First-principles data

## PbC4O4 (space group I41/amd), neutral C vacancy (2-fold site), 36-atom cell, from the pure elements
MACE-MPA-0 (machine-learned potential) results
formation energy E_f: 1.21 eV

## Ge2BiInTe5 (space group No. 156), neutral Ge on the In site, relative to the pure elements, supercell of 36 atoms
r2SCAN+rVV10 results
formation energy E_f: 0.48 eV

## (001)-oriented CrB-type manganese monoboride surface, 17.6 Å thick layer
r2SCAN+rVV10 results
magnetic moment per atom: 1.09 μ_B/atom

## La3Tl4Sn2 (space group No. 12)
TM results
average volume per atom: 29.4 Å3/atom

## (110)-oriented Rh2NiGe surface (space group No. 225), 4.2 Å thick layer
r2SCAN meta-GGA results
remark: doubtful
spin polarization near E_F: -50.26 %

## IrCoNi4Al6 (space group No. 107), neutral Co on the Ni site (site 1 of 4), relative to the pure elements, supercell of 24 atoms
MACE-MPA-0 (machine-learned potential) results
formation energy E_f: 0.09 eV

## (11-20)-oriented calcium stannate surface (space group No. 148), 5.5 Å thick layer
MACE-MPA-0 (machine-learned potential) results
surface energy γ: 1.07 J/m^2

## (110)-oriented SrAg3Ga2 surface (space group No. 12), 8.2 Å thick layer
HSEsol results
remark: doubtful: it includes the strain energy of another functional's geometry
surface energy γ: 0.95 J/m^2

## (311)-oriented magnesium silicide surface (space group No. 225), 22.9 Å thick layer
DFT-LDA results
electron affinity: 3.84 eV

## NaSrRu2O6 (space group No. 26), neutral Sr on the Na site, relative to the pure elements, supercell of 40 atoms
PET-OMat-S (machine-learned potential) results
formation energy E_f: -2.90 eV

## (0001)-oriented Fe4CoAl2 surface (space group No. 166), 5.8 Å thick layer
vdW-DF2 results
average DOS within approximately ±0.2 eV of the Fermi level: 1.052 states/eV per atom
spin polarization near E_F: -36.12 %
maximum atom-resolved spin moment: 2.598 μB

## Cu2VSe3S (space group No. 8)
HSE06+D3(BJ) results
theoretical energy band gap: 0.00 eV